Calculated properties

We ran HISS on Sb on Si's site near the interface of pseudomorphic Si0.75Ge0.25 on Si(001) (2.0 Å into the Si from interface 1, at a site bonded to 4 Si, Fermi level at the VBM of Si0.75Ge0.25, against rhombohedral Sb and Si) (remark: one site in one model; not checked against measurements) and found that its E_form(q = +1) is 0.07 eV.

We ran LAK on r²SCAN geometries on a Ga atom (bonded to 4 O; to 5 O without the defect; 3.27 Å from the defect) at two interstitial H from a split H2 (charge 0; as one H on metal and a hydroxyl; the metals nearest to either H are Zn at 1.7 Å, Zn at 1.8 Å, Ga at 2.3 Å, Zn at 2.5 Å and In at 2.7 Å) in amorphous InGaZnO_x (In/Ga/Zn molar ratio 1/3/6) (remark: such values missed their lab check; a learned potential made the glass) and found that its NQCC C_Q for Ga-71 is 30.6 MHz.

When the band of the In-O stretch of OH bonded to Al and In (mixed with the bend of OH bonded to Al and In; the lower in wavenumber of 2 such; one mode per cell) at the reacting site before the step O-H* + O-AlMe2* → (O)2AlMe* + CH4 (earlier: AlMe3 monomer binds at O-H and loses Me as CH4) on OH-terminated amorphous InGaZnO₄ (6.9 OH nm⁻²) (cell area 1.2 nm²) is calculated with r²SCAN+rVV10 (remark: one small patch, and a learned potential made the glass), the average length of the bonds undergoing the stretching vibration is 2.182 Å.

When gaseous Ru(acac)3 (name: tris(acetylacetonato)ruthenium) is calculated with G0W0@ωB97X-D3(BJ)//ωB97X-D3(BJ) (remark: not checked against measurements), the BE of occupied level 19 (levels counted from the highest, degeneracies grouped) is 13.0 eV, the BE of occupied level 20 (levels counted from the highest, degeneracies grouped) is 13.5 eV, the BE of occupied level 21 (levels counted from the highest, degeneracies grouped) is 13.7 eV, the BE of occupied level 22 (levels counted from the highest, degeneracies grouped) is 14.0 eV, the BE of occupied level 23 (levels counted from the highest, degeneracies grouped) is 14.1 eV and the BE of occupied level 24 (levels counted from the highest, degeneracies grouped) is 14.3 eV.

When Zn adatom at a close-packed Au(100) step is calculated with transition-state theory on RPBE with r²SCAN+rVV10's prefactor (remark: the same calculation in r2SCAN+rVV10 missed its lab check on barriers), the per-path rate constant for interlayer hopping down the step at 25 °C is 7600 s⁻¹, the per-path rate constant for interlayer hopping down the step at 100 °C is 470000 s⁻¹, the per-path rate constant for interlayer hopping down the step at 250 °C is 5.2e+07 s⁻¹ and the per-path rate constant for interlayer hopping down the step at 400 °C is 7.1e+08 s⁻¹.

We ran HSE06 on r²SCAN geometries on Ir interstitial in a-GeO₂ (+1 charge state, average over supercells) (remark: not checked against measurements; a learned potential made the glass; a lower path may be missing; a saddle is unconfirmed) and found that its migration barrier over 10 Å from the lowest-energy site is 2.74 eV.

When the removal of one surface atom as H2O(g) on fluorinated MgO(111) (13.1 nm⁻² bridging F) after adsorption of 6.6 nm⁻² HF (0.92 nm² surface cell) is calculated with rev-vdW-DF2//r²SCAN+rVV10 (remark: not checked against measurements; a rebuilt layer, which a real surface needn't reach; an upper bound), the removal energy at the easiest site found, with any ligands taken from the surface is 1.12 eV.

We ran LAK on r²SCAN geometries on an In atom (bonded to 5 O; 3.56 Å from the defect) at an O vacancy holding one H (charge +1; as H on metal; the missing O was bonded to 3 In; nearest metals In at 1.9 Å, In at 2.0 Å, In at 2.1 Å, In at 3.6 Å and In at 3.7 Å) in amorphous indium zinc oxide with an atomic In:Zn ratio of 5:1 (remark: such values missed their lab check, which had only other elements; a learned potential made the glass) and found that its quadrupole coupling constant C_Q of ¹¹⁵In is -413 MHz.